First-principles data

Formula, Symmetry, Method, Remark, Static dielectric constant
Rb2S4SeTe, "P1, #1", PBEsol, -, 18
aluminum monoxycarbide (Al2CO), "I-42d, #122", PBEsol, -, 12
BGaN2, "P3m1, #156", PBEsol, -, 10
AsB2P, "P-4m2, #115", PBEsol, doubtful, 10
ClIK2O6, "Pm, #6", PBEsol, -, 6
F3H5Lu8O8, "R3m, #160", PBEsol, -, 14
sodium strontium arsenide NaSrAs, "F-43m, #216", SOGGA, -, 10
zinc cadmium vanadium oxide ZnCdV2O7, "C2, #5", PBEsol, -, 23